Sc5Nb2O12 (C2/m), -1.5% biaxial strain in the (100) plane, other dimensions held by HSE06 → calculated VBM–CBM gap 0.00 eV
magnesium metasilicate (Ibam), +2.25% shear strain between [001] and [010] by BEEF-vdW → calculated VBM–CBM gap 4.60 eV [expt.: unstrained MgSiO3 (enstatite, Pbca): band gap 8.8 eV (300 K, normal-incidence specular reflectance)]
Mg2CdZnO4 (R3m) by sX-LDA → calculated VBM–CBM gap 3.11 eV
NbWSiC3 (P3m1), +1.6% biaxial strain in the (10-10) plane, other dimensions held by PBEsol → calculated VBM–CBM gap 0.00 eV
TeAsI (P21/m) by r2SCAN+D4+SOC → calculated VBM–CBM gap 0.96 eV
Te4Sb3AsCl4 (Cm), -2% biaxial strain in the (001) plane by DD-RSH-CAM → calculated VBM–CBM gap 1.10 eV
YAgCuIn (F-43m) by HISS+SOC → calculated VBM–CBM gap 0.00 eV
Sc2InGaN4 (Amm2), -1.2% uniaxial strain along [100] by r²SCAN → calculated VBM–CBM gap 1.83 eV